DFT results

LDA+U gives CrLa$_{2}$MgO$_{6}$ in R$\bar{3}$, rhombohedral a magnetic moment per atom of 0.20 μ_B/atom.